First-principles data

Formula & Method & Remark & Adatom adsorption energy E$_{ads}$ (gas-phase atom as zero, negative if bound) [eV] \\
\hline
single Cu adatom on Al(111) with Pd in a quarter of its top layer & r2SCAN+rVV10 & this method missed its lab check on metal adatoms; the adatom is metastable, as it's lower once it enters or rearranges the surface; the adatom is partly embedded, or the surface buckles under it; probably depends on the cell's size; the added element's arrangement is assumed & -3.293 \\